First-principles data

Y3NpH8 (Pm-3m) was studied in DFT-PBEsol (remark: not the ground state), where its formation energy per atom equals -0.6 eV atom⁻¹.
AlInSe3 (R3m, #160) was studied in DFT (LDA), where its formation energy per atom equals -0.7 eV atom⁻¹.
Cu4Zn2Si2Te7Se (P1) was studied in DFT (r2SCAN), where its formation energy per atom equals -0.3 eV atom⁻¹.
Bi2In3SbTe9 (Cm, #8) was studied in r2SCAN+D3(BJ), where its formation energy per atom equals -0.3 eV atom⁻¹.
A nanosheet of SeTa2 (P4/nmm, #129) (1 layer) was studied in SevenNet-l3i5 (machine-learned potential) (remark: doubtful: it includes the strain energy of another functional's geometry), where its formation energy per atom equals -0.5 eV atom⁻¹.
Within MS1, HfNi8 (I4/mmm, #139) (remark: doubtful: it includes the strain energy of another functional's geometry) is found to have a formation energy per atom of -0.2 eV atom⁻¹.
Within vdW-DF3-opt2, Hf3S4Se2 (P31m, #157) (remark: doubtful: it includes the strain energy of another functional's geometry) is found to have a formation energy per atom of -1.6 eV atom⁻¹.
Within rVV10, a nanosheet of Bi2Sb4Se3Te6 (Cm, #8) (1 layer) is found to have a formation energy per atom of -0.1 eV atom⁻¹.
Within PET-OMAD-S (machine-learned potential), CdAlSbSe (R3m) is found to have a formation energy per atom of -0.4 eV atom⁻¹.
BaCaGe (Pnma) was studied in hybrid DFT (HSE06), where its formation energy per atom equals -0.6 eV atom⁻¹.
MnRuBiP3 (Pm) was studied in DFT (r2SCAN), where its formation energy per atom equals -0.1 eV atom⁻¹.
Within MACE-MPA-0+D3(BJ) (machine-learned potential), AlGaSe4Zn (Imma, #74) is found to have a formation energy per atom of -0.7 eV atom⁻¹.